Computed values

According to r²SCAN, quasi-harmonic to first order, GaSiO$_3$ (P-31m) has a Grüneisen γ (300 K, r²SCAN) of 0.67 and an isochoric temperature derivative of pressure at 300 K from r2SCAN of 1.55 MPa/K.
According to r²SCAN, quasi-harmonic to first order, SrZn$_2$O$_3$ (Cmc2$_1$) has a Grüneisen γ (300 K, r²SCAN) of 0.77 and an isochoric temperature derivative of pressure at 300 K from r2SCAN of 1.85 MPa/K.